Crystal & Space group & Theory & Remark & Magnetic moment [μB/atom] & measured \\
\hline
Ba$_{2}$PdO$_{3}$ & Immm & r2SCAN & - & 0.00 & - \\
Ba$_{3}$BeTe$_{2}$S$_{3}$ & P6$_{3}$/mcm & r²SCAN+rVV10 & - & 0.00 & - \\
MgZn7Pd2O10 & Pmm2 & r2SCAN & - & 0.00 & - \\
K6Ca4Mn10Sn3Sb7 & P4mm & PBEsol & - & 0.00 & - \\
Cu$_{2}$Be$_{5}$SiO$_{8}$ & P2/m & r²SCAN+U & - & 0.00 & - \\
zavaritskite (bismuthyl fluoride) & - & r2SCAN & - & 0.00 & - \\
Nb$_{12}$Sn$_{2}$GeSb & Fm$\bar{3}$ & r2SCAN & - & 0.00 & - \\
GaAlB2As4 & I-4 & r2SCAN & - & 0.00 & - \\
MgHf2N3 & Immm & r2SCAN & - & 0.00 & - \\
CaCo2O4 & P21/m & r²SCAN+rVV10 & - & 0.00 & - \\
LiNiGa2 & Fm-3m & r2SCAN & - & 0.00 & - \\
Pr$_{2}$Co$_{2}$Al & C2/c & r2SCAN & 4f moments left out & 0.00 & - \\
diiron trioxide & Imm2 & r²SCAN+U & - & 0.00 & Fe2O3 (γ (maghemite)): saturation moment per atom = 0.478 μB (0 K) \\
CaBi4Nb2O11Te & Pmc21 & r²SCANh & - & 0.00 & - \\
Hg3Cd2ZnP12 & C2221 & r²SCAN+rVV10 & - & 0.00 & - \\
Li$_{4}$ZnGa$_{2}$ & R3m & r2SCAN & - & 0.00 & - \\
Fe$_{5}$Co$_{24}$ & I$\bar{4}$3m & r2SCAN & - & 2.00 & - \\
Ti2WTl & Fm-3m & r2SCAN & - & 0.00 & - \\
CaTi$_{2}$O$_{5}$ & Cmcm & r2SCAN & - & 0.00 & - \\
C40 tantalum disilicide & P6$_{2}$22 & r²SCAN+rVV10 & - & 0.00 & - \\
A-site-ordered quadruple perovskite PbHg$_{3}$Ti$_{4}$O$_{12}$ & Im$\bar{3}$ & r²SCAN+rVV10 & - & 0.00 & - \\
Pb2TiVO6 & P4mm & r²SCAN+U & - & 0.00 & - \\
Ti$_{4}$NbCN$_{4}$ & R3m & PBEsol & - & 0.00 & - \\
BaGeAs2O6 & R-3 & HSE06 & - & 0.00 & - \\